First-principles data

DFT (PBEsol) run on LaAg2Sn in P63/mmc, Pb substituting for Sn, 1 in 8 finished: density of states within about 0.4 eV of the Fermi level = 0.616 states/eV per atom